Computed values

* In6AlGaP2Sb6 (Imm2): DFT-r2SCAN mixing enthalpy with respect to Amm2 In3GaPSb3 and Amm2 In3AlPSb3 0.261 meV/atom